Simulation summary

Formula & Space group & Theory & Mean nearest-neighbour (NN) distance of barium for a coordination number of 6 [Å] \\
\hline
Ba₃LaO₄ & C2/m & DFT-r2SCAN & 2.786 \\